Relaxed structures from a DFT study of the aqueous cleavage of the Ge-Ge bond of Ge(SiH3)2(OH)-GeH3 (a cluster model of SiGe) by OH⁻; 3 further explicit waters

They can include metastable forms and fragments. Learned potentials proposed many of the starting structures.

The products' complex (2 Ge, 17 H, 5 O and 2 Si atoms, charge -1, singlet), relaxed in B3LYP-D4 in a continuum of water:
26
pbc="F F F"
O -1.614 -1.833 1.39
Ge -0.915 -0.665 0.106
Si -1.93 -1.291 -1.991
Si -1.603 1.442 1.064
Ge 1.54 2.248 -1.544
O 1.863 -1.622 -2.212
O -0.155 -1.135 3.693
O 0.823 -0.909 0.067
O 1.988 -0.08 2.213
H -1.436 -2.758 1.157
H -3.409 -1.148 -1.911
H -1.433 -0.429 -3.093
H -1.61 -2.708 -2.308
H -1.753 2.47 0.002
H -0.611 1.926 2.057
H -2.917 1.277 1.742
H 1.747 3.644 -2.164
H 2.737 1.351 -1.904
H 1.436 2.384 -0.016
H 1.455 -1.335 -1.329
H -0.711 -1.445 2.943
H 0.624 -0.729 3.247
H 0.246 1.632 -2.096
H 2.129 -0.792 -2.633
H 1.546 -0.383 1.339
H 1.963 0.888 2.18

An intermediate (2 Ge, 17 H, 5 O and 2 Si atoms, charge -1, singlet), relaxed in B3LYP-D4 in a continuum of water:
26
pbc="F F F"
O -1.111 1.944 1.027
Ge -0.055 0.262 0.519
Si 1.331 0.434 2.459
Si 0.57 1.314 -1.537
Ge -2.032 -1.167 0.562
O 1.103 -1.436 -0.155
O 0.026 -2.303 -2.415
O -3.011 2.25 -0.808
O 3.688 -0.856 -0.224
H -1.56 1.804 1.874
H 0.545 0.935 3.62
H 2.439 1.401 2.224
H 1.936 -0.869 2.842
H 0.602 2.794 -1.39
H 1.913 0.871 -1.996
H -0.405 0.991 -2.613
H -1.696 -2.611 1.001
H -3.119 -0.621 1.518
H -2.668 -1.256 -0.847
H 1.002 -2.157 0.486
H -0.91 -2.066 -2.34
H 0.431 -1.984 -1.551
H -3.172 1.355 -1.142
H -2.308 2.131 -0.101
H 2.706 -1.072 -0.206
H 3.754 -0.086 -0.808

An intermediate (2 Ge, 17 H, 5 O and 2 Si atoms, charge -1, singlet), relaxed in B3LYP-D4 in a continuum of water:
26
pbc="F F F"
O -0.489 0.682 1.433
Ge 0.27 1.006 -0.198
Si -1.544 1.824 -1.543
Si 2.301 2.251 0.105
Ge -1.86 -2.038 -2.133
O 2.314 -1.931 1.051
O 0.863 -0.61 -0.817
O 1.481 -0.3 3.077
O -2.676 -0.993 1.441
H 0.188 0.365 2.083
H -2.796 1.101 -1.219
H -1.722 3.27 -1.246
H -1.205 1.661 -2.977
H 2.014 3.487 0.874
H 3.282 1.418 0.844
H 2.856 2.612 -1.224
H -2.029 -3.551 -2.628
H -3.086 -2.115 -1.098
H -2.744 -1.408 -3.308
H 3.245 -1.847 0.797
H 0.109 -1.118 -1.239
H 1.805 -1.493 0.318
H 2.151 0.379 3.246
H 1.881 -0.892 2.39
H -1.883 -0.405 1.429
H -2.724 -1.357 0.539
